- BaSrHf₂O₆ [Fm3̄m]: MACE-MPA-0 (machine-learned potential) energy relative to the P4/mmm order with 33% unlike pairs 3.259 meV/atom